Calculated properties

HSE06 on r2SCAN+rVV10 geometries run on Ti-doped t-Hf0.5Zr0.5O2 (P42/nmc, 6.25% Ti on cation sites), in-plane cell vectors of the polar phase's (001) plane scaled by +1% biaxial strain, own orientation of lowest energy, one special quasi-random Hf15Zr15Ti2O64 cell (remark: not checked against measurements; the tetragonal cell is distorted, and is tetragonal only on average) finished: computed Eg (counting any defect levels) = 5.21 eV
r2SCAN+rVV10 run on 5-layer stack of BN in Ab Ca Bc Ca Ac stacking, sites labeled bottom to top, uppercase for anions and lowercase for cations (remark: not checked against measurements) finished: computed Eg = 4.82 eV